Calculated properties

Within DFT (r2SCAN), the fcc Cu(111)/hcp Ru(0001) interface with 6.8 F atoms/nm² (sequence from the lowest layer up, 13:12 near-coincidence of surface cells, strains within 1.4%, 16° rotation between one crystal's close-packed rows and the next's) (remark: an idealized interface; a lower structure may exist) is found to have a mean Bader partial charge of F in the interlayer of -0.73 e, a minimum F–Cu separation of 2.00 Å and a minimum F–Ru separation of 2.32 Å.
the C54 TiSi2(001) / 6.8 F atoms per nm² / C54 TiSi2(001) junction (listed from the bottom up, close-packed rows parallel, with a the shortest axis and c the longest) was studied in DFT (r2SCAN) (remark: an idealized interface; a lower structure may exist), where its mean Bader partial charge of F in the interlayer equals -0.86 e, its minimum F–Si separation equals 1.66 Å and its minimum F–Ti separation equals 2.04 Å.
Within DFT (r2SCAN), the bcc Mo(110)/F (7.8 at./nm²)/fcc Cu(111) stack (sequence from the lowest layer up, 11:14 near-coincidence of surface cells, strains within 1.7%, 4° rotation between one crystal's close-packed rows and the next's) (remark: an idealized interface) is found to have a mean Bader partial charge of F in the interlayer of -0.73 e, a minimum F–Cu separation of 2.21 Å and a minimum F–Mo separation of 2.08 Å.
CsCl-type IrAl(110) with 7.9 F/nm² at its interface with another CsCl-type IrAl(110) (bottom-to-top order, close-packed directions parallel) was studied in DFT (r2SCAN) (remark: an idealized interface; a lower structure may exist), where its mean Bader partial charge of F in the interlayer equals -0.98 e, its minimum F–Al separation equals 1.81 Å and its minimum F–Ir separation equals 3.00 Å.
the interface between two C40 TaSi₂(0001) slabs with 6.7 interfacial F atoms per nm² (bottom-to-top order, close-packed directions parallel) was studied in DFT (r2SCAN) (remark: an idealized interface), where its mean Bader partial charge of F in the interlayer equals -0.89 e, its minimum F–Si separation equals 1.70 Å and its minimum F–Ta separation equals 2.22 Å.